Simulation summary

We ran r²SCAN on a neutral vacant Ag site (site 1 of 2) in Ag3Au12Cr (P4/mmm, tetragonal) (32-atom cell) and found that its density of states within about 0.4 eV of the Fermi level is 0.328 states/eV per atom, its spin polarisation near the Fermi level is 7.39 %, its net spin moment of the cell is 8.934 μB and its largest spin moment on one atom is 4.005 μB.
We ran WC on a neutral vacant Cr site in Cr3Ta4 (P6/mmm, hexagonal) (28-atom cell) and found that its density of states within about 0.4 eV of the Fermi level is 1.010 states/eV per atom.
We ran GGA-PBEsol on Te-site S in NiTe (nickel(II) telluride) (R3m, rhombohedral) (1 in 15) and found that its density of states within about 0.4 eV of the Fermi level is 0.545 states/eV per atom.
We ran r2SCAN+D3(BJ)+SOC on Ge substituting for Ga in Ba3Zn4Ga2 (C2/m) (16.7% Ge) and found that its density of states within about 0.4 eV of the Fermi level is 0.779 states/eV per atom.